{"formula": "Fm-3m lead selenide (110) covered by R3m rubidium iodate (11-20)", "xc": "r2SCAN+rVV10 with HSE06 band edges", "valence band offset ΔE_v (positive if lower in the substrate) [eV]": -2.85}
{"formula": "Pnma sodium magnesium fluoride (010) covered by I4/mmm barium peroxide (001)", "xc": "r2SCAN+rVV10 with HSE06 band edges", "valence band offset ΔE_v (positive if lower in the substrate) [eV]": 3.61, "conduction band offset ΔE_c (positive if lower in the substrate) [eV]": -2.15}
{"formula": "I-42d zinc tin arsenide (100) covered by F-43m cadmium selenide (100), fit 3", "xc": "r2SCAN+rVV10 with HSE06 band edges", "remark": "not checked against measurements", "valence band offset ΔE_v (positive if lower in the substrate) [eV]": -0.74, "conduction band offset ΔE_c (positive if lower in the substrate) [eV]": 0.01}
{"formula": "P-3m1 MgCl2(0001) on F-43m GaAs(110)", "xc": "r2SCAN+rVV10 with HSE06 band edges", "valence band offset ΔE_v (positive if lower in the substrate) [eV]": -3.83, "conduction band offset ΔE_c (positive if lower in the substrate) [eV]": 1.87}
{"formula": "Fd-3m zinc thioaluminate (111) covered by P63/mmc molybdenum ditelluride (0001)", "xc": "r2SCAN+rVV10 with HSE06 band edges", "valence band offset ΔE_v (positive if lower in the substrate) [eV]": 0.17, "conduction band offset ΔE_c (positive if lower in the substrate) [eV]": -2.04}
{"formula": "R-3c tellurium trioxide (10-11) covered by Fd-3m silicon (111)", "xc": "r2SCAN+rVV10 with HSE06 band edges", "valence band offset ΔE_v (positive if lower in the substrate) [eV]": 2.49, "conduction band offset ΔE_c (positive if lower in the substrate) [eV]": 0.46}
{"formula": "F-43m copper(I) iodide (100) covered by Fm-3m lithium hydride (100)", "xc": "r2SCAN+rVV10 with HSE06 band edges", "valence band offset ΔE_v (positive if lower in the substrate) [eV]": -1.10, "conduction band offset ΔE_c (positive if lower in the substrate) [eV]": 0.31}
{"formula": "P-3m1 La2O3(01-11) on Pnma GeSe(100)", "xc": "r2SCAN+rVV10 with HSE06 band edges", "valence band offset ΔE_v (positive if lower in the substrate) [eV]": -2.50, "conduction band offset ΔE_c (positive if lower in the substrate) [eV]": 1.45}
{"formula": "P21 HfZrO4(001) [ferroelectric hafnia (100)] on Pbcn BiVO4(010)", "xc": "r2SCAN+rVV10 with HSE06 band edges", "valence band offset ΔE_v (positive if lower in the substrate) [eV]": -0.21, "conduction band offset ΔE_c (positive if lower in the substrate) [eV]": 1.96}
{"formula": "Fd-3m cobalt chromite (111) covered by P42/mmc platinum(II) sulfide (110)", "xc": "r2SCAN+rVV10 with HSE06 band edges", "valence band offset ΔE_v (positive if lower in the substrate) [eV]": 0.80, "conduction band offset ΔE_c (positive if lower in the substrate) [eV]": -1.48}
{"formula": "Ibam silicon diselenide (100) covered by Pbca hafnium oxide (011)", "xc": "r2SCAN+rVV10 with HSE06 band edges", "valence band offset ΔE_v (positive if lower in the substrate) [eV]": -1.05, "conduction band offset ΔE_c (positive if lower in the substrate) [eV]": 2.30}
{"formula": "F-43m indium arsenide (110) covered by I-42d copper gallium diselenide (101)", "xc": "r2SCAN+rVV10 with HSE06 band edges", "valence band offset ΔE_v (positive if lower in the substrate) [eV]": -0.21, "conduction band offset ΔE_c (positive if lower in the substrate) [eV]": 0.87}
{"formula": "R3m zirconium dichloride (0001) covered by 4H silicon carbide (10-10)", "xc": "r2SCAN+rVV10 with HSE06 band edges", "valence band offset ΔE_v (positive if lower in the substrate) [eV]": -1.46, "conduction band offset ΔE_c (positive if lower in the substrate) [eV]": 0.31}
{"formula": "Pm-3m Ca3SnO(100) on Pnnm OsSb2(101)", "xc": "r2SCAN+rVV10 with HSE06 band edges", "valence band offset ΔE_v (positive if lower in the substrate) [eV]": 0.83, "conduction band offset ΔE_c (positive if lower in the substrate) [eV]": 0.19}
{"formula": "R-3c IrF3(10-14) on P3121 GeO2(10-11)", "xc": "r2SCAN+rVV10 with HSE06 band edges", "valence band offset ΔE_v (positive if lower in the substrate) [eV]": 1.21, "conduction band offset ΔE_c (positive if lower in the substrate) [eV]": -0.99}
{"formula": "R-3m LaCuO2(01-12) on P63/mmc MoTe2(0001)", "xc": "r2SCAN+rVV10 with HSE06 band edges", "valence band offset ΔE_v (positive if lower in the substrate) [eV]": -0.59, "conduction band offset ΔE_c (positive if lower in the substrate) [eV]": 2.02}
{"formula": "I-42d cadmium silicon arsenide (110) covered by I-42d silver indium sulfide (110), fit 3", "xc": "r2SCAN+rVV10 with HSE06 band edges", "remark": "this method missed its lab check", "valence band offset ΔE_v (positive if lower in the substrate) [eV]": -0.80, "conduction band offset ΔE_c (positive if lower in the substrate) [eV]": -0.80}
{"formula": "Fm-3m magnesium oxide (100) covered by P63/mmc copper aluminum oxide (10-10)", "xc": "r2SCAN+rVV10 with HSE06 band edges", "valence band offset ΔE_v (positive if lower in the substrate) [eV]": 2.28, "conduction band offset ΔE_c (positive if lower in the substrate) [eV]": -0.91}
{"formula": "Pnma AlO2H (100) covered by P42/mnm zinc fluoride (110)", "xc": "r2SCAN+rVV10 with HSE06 band edges", "valence band offset ΔE_v (positive if lower in the substrate) [eV]": -1.40, "conduction band offset ΔE_c (positive if lower in the substrate) [eV]": -3.10}
{"formula": "P-4m2 InGaSb2 (001) [zincblende (100)] covered by I-42d copper indium telluride (001), fit 3", "xc": "r2SCAN+rVV10 with dielectric-dependent hybrid r2SCAN band edges", "remark": "not checked against measurements", "valence band offset ΔE_v (positive if lower in the substrate) [eV]": -0.04, "conduction band offset ΔE_c (positive if lower in the substrate) [eV]": 0.68}
{"formula": "C2/c V2Se9(110) on I4/mmm Rb2HgO2(001)", "xc": "r2SCAN+rVV10 with HSE06 band edges", "valence band offset ΔE_v (positive if lower in the substrate) [eV]": 0.18, "conduction band offset ΔE_c (positive if lower in the substrate) [eV]": -1.68}
{"formula": "Cmc21 strontium bismuth tantalate (100) covered by Pm-3m cesium lead chloride (100)", "xc": "r2SCAN+rVV10 with HSE06 band edges", "valence band offset ΔE_v (positive if lower in the substrate) [eV]": 2.41}
{"formula": "Pbcn calcium metaniobate (100) covered by I4/mcm tribarium silicate (110)", "xc": "r2SCAN+rVV10 with HSE06 band edges", "valence band offset ΔE_v (positive if lower in the substrate) [eV]": 1.13, "conduction band offset ΔE_c (positive if lower in the substrate) [eV]": 0.78}
{"formula": "P21/m zirconium trisulfide (001) covered by P-3m1 Rb2PtC2 (10-10)", "xc": "r2SCAN+rVV10 with HSE06 band edges", "valence band offset ΔE_v (positive if lower in the substrate) [eV]": 2.09, "conduction band offset ΔE_c (positive if lower in the substrate) [eV]": 1.61}